First-principles data

GGA-PBE run on Lu2Ge2O5 [P-3m1], at 2 GPa finished: change in volume = -7.153 %
GGA-PBE run on ordered Zr₀.₅Ti₀.₅Si [Pmm2], external pressure of 10 GPa finished: change in volume = -7.308 %
GGA-PBE run on Mo₂RhNiAl₄ [R3̄m], external pressure of 4 GPa finished: change in volume = -2.284 %
rev-vdW-DF2 run on AlB2N3 [P3m1], at 4 GPa finished: change in volume = -9.601 %